Task: estimate the MACE-MPA-0 (machine-learned potential) result for ZrSnGe2Si4O16 (space group Cm, No. 8).
Answer: polycrystalline transverse sound velocity 5.154 km s⁻¹ and θ_D from the mean sound velocity 801.9 K

Task: estimate the PET-OMAD-S (machine-learned potential) result for Mg3ZnCd2S3Se3 (space group Cm, No. 8).
Answer: polycrystalline transverse sound velocity 2.054 km s⁻¹ and θ_D from the mean sound velocity 237.6 K

Task: estimate the HSE06 result for Lu4SeS3 (space group Pm-3m, No. 221).
Answer: polycrystalline transverse sound velocity 2.074 km s⁻¹ and θ_D from the mean sound velocity 254.6 K

Q: What does MACE-MPA-0 (machine-learned potential) give for NaLi3NpO5 (space group Cm)?
A: The polycrystalline transverse sound velocity is 2.330 km s⁻¹ and the θ_D from the mean sound velocity is 345.3 K.

Task: estimate the PET-OMAD-S (machine-learned potential) result for Hf5ZrZn2P2 (space group Cm, No. 8).
Answer: polycrystalline transverse sound velocity 2.223 km s⁻¹ and θ_D from the mean sound velocity 278.4 K

Q: What does MACE-MPA-0 (machine-learned potential) give for HfZr2O (space group C2, No. 5)?
A: The polycrystalline transverse sound velocity is 2.734 km s⁻¹ and the θ_D from the mean sound velocity is 348.4 K.

Q: What does PET-MAD-S 1.6 (machine-learned potential) give for La4Pd4ZnSn3 (space group Pm, No. 6)?
A: The polycrystalline transverse sound velocity is 1.645 km s⁻¹ and the θ_D from the mean sound velocity is 190.9 K.

Q: What does PET-OMat-S (machine-learned potential) give for Ta2VRh3Ni6 (space group C2/m, No. 12)?
A: The polycrystalline transverse sound velocity is 3.013 km s⁻¹ and the θ_D from the mean sound velocity is 427.5 K.

Task: estimate the SevenNet-l3i5 (machine-learned potential) result for Na6H2ClF3 (space group Cm, No. 8).
Answer: polycrystalline transverse sound velocity 3.009 km s⁻¹ and θ_D from the mean sound velocity 402.0 K

Q: What does r2SCAN give for Mg8SiGe3 (space group Pm-3m, No. 221)?
A: The polycrystalline transverse sound velocity is 4.204 km s⁻¹ and the θ_D from the mean sound velocity is 496.2 K.

Task: estimate the PET-OMAD-S (machine-learned potential) result for In3LaY2Ga3 (space group Amm2, No. 38).
Answer: polycrystalline transverse sound velocity 2.159 km s⁻¹ and θ_D from the mean sound velocity 251.9 K

Task: estimate the MACE-MPA-0 (machine-learned potential) result for Ir4MgZnAl2 (space group I4/mmm, No. 139).
Answer: polycrystalline transverse sound velocity 2.874 km s⁻¹ and θ_D from the mean sound velocity 395.5 K